Computed values

[HSE06] Si, O(i)–H(i), charge 0, spin 1/2, about Cs symmetry, nucleus: Si with 1 H at 1.56 Å, 1 O at 1.62 Å and 2 Si at 2.30 Å, 3.02 Å from the atom with the most spin (remark: this charge is never the stable one; probably depends on the cell's size): N↑ − N↓ in the atom's Voronoi cell = 0.080 electrons, site-projected net spin of s character (PAW sphere) = 0.010 electrons, p-projected spin magnetization within the atom's PAW sphere = 0.036 electrons, d-orbital spin population in the atom's PAW sphere = 0.001 electrons
[r2SCAN on HSE06 geometries] 4H-SiC, H(i)–Cl(C), 4H polytype, charge +1, spin 1/2, on the quasi-cubic site of C, about C1 symmetry, nucleus: C with 4 Si at 1.83 to 1.90 Å, 1.83 Å from the atom with the most spin: N↑ − N↓ in the atom's Voronoi cell = 0.029 electrons